DFT results

1. Sb incorporated on the Si sublattice where Si-terminated CoSi2(111) meets N-terminated WC-type TaN(0001) in a coincidence lattice, substituting for Si 2.3 Å from the interface plane, one solute atom per 0.86 nm², matched at 7:12 surface cells, rotated by 10.9°, TaN strained by -2.2% and -2.2%: r²SCAN (remark: not checked against measurements; an idealized interface, with no sites tried inside the TaN; a lower structure may exist; the clean interface may be only metastable) E_seg vs. substitutional solute in bulk CoSi2 (E_seg < 0: segregation favored) -0.10 eV
2. Si(001)–Si4O5N2 interface, Si atom (bonded to 1 O at 1.67 Å, 1 H at 1.73 Å, 1 N at 1.75 Å and 2 Si at 2.36 to 2.41 Å; bonded to the added H; 0.8 Å into the Si from the interface) at interstitial H (charge -1; 1.9 Å into the Si from the interface) in a stack: HSE06 ΔSCF (remark: atoms' shifts narrowly missed their lab check; one small model of the interface; the frozen core made Si's shifts 12% too large in test molecules) Si 2p core-level binding-energy shift ΔEB from the average peak position inside the pristine silicon 0.57 eV
3. ZB indium monophosphide, Pt interstitial defect (Pt_i), with the pure elements as reservoirs: HSE06 (remark: a lower state may be missing; a hybrid suits this metal reservoir poorly; not checked against measurements) formation energy ΔEf with the Fermi level at the center of the bandgap 1.22 eV, ground-state defect charge for EF − EV = Eg/2 0.00 e, E_form at the VBM (q = +1) 0.83 eV, E_form at the VBM (q = 0) 1.22 eV
4. diamond cubic elemental silicon (Fd-3m, no. 227), substitutional As (As_Si), charge +1, atom: Si with 3 Si at 2.36 Å and 1 As at 2.42 Å, 2.4 Å from the defect: r2SCAN ΔSCF (remark: such values missed their lab check; one k-point can split like atoms by about 0.3 eV; the frozen core may make Si's shifts 10 to 20% too large) Si 2p core-level shift relative to the perfect crystal 0.80 eV, initial-state contribution to the Si 2p core-level shift relative to the perfect crystal 0.82 eV, core-hole screening component of the silicon 2p XPS chemical shift vs. the defect-free crystal -0.02 eV